Calculated properties

PET-MAD-S 1.6+D3(BJ) (machine-learned potential) predicts that HgTe₂Zn [P4̄m2] has an energy of formation of -0.37 eV/atom.

GGA-PBE predicts that CaO₆SrTa₂ [P4/mmm] has an energy of formation of -2.80 eV/atom.

revPBE gives AgAuIn₂O₄ [P6̄m2] (remark: doubtful: it includes the strain energy of another functional's geometry) an energy of formation of -0.87 eV/atom.

revTPSS predicts that delta2-molybdenum mononitride (remark: doubtful: it includes the strain energy of another functional's geometry) has an energy of formation of -0.16 eV/atom. Measurements on MoN (phase not stated) find a formation enthalpy of -0.363 eV/atom.

r²SCAN gives CrMoO6 [P4/mmm] (remark: doubtful: it includes the strain energy of another functional's geometry) an energy of formation of -1.61 eV/atom.

r²SCAN predicts that lead hafnate [Pnma] (remark: doubtful: it includes the strain energy of another functional's geometry) has an energy of formation of -2.88 eV/atom.

MACE-MPA-0 (machine-learned potential) predicts that Al₃C₄Nb₃ [P3m1] has an energy of formation of 0.05 eV/atom.

PET-MAD-S 1.6 (machine-learned potential) predicts that GePb [F4̄3m] has an energy of formation of 0.23 eV/atom.